HSE06 predicts that SrSiO3 (space group Pna21) has a cell length a of 6.466 Å, a unit-cell edge length b of 11.28 Å and a lattice parameter c of 4.704 Å.
rVV10 predicts that a neutral S vacancy defect (site 2 of 3) in ZrSnS3Te (space group No. 156) (24-atom host supercell, chemical potentials taken from the elemental phases) has a formation energy E_f of 1.5 eV.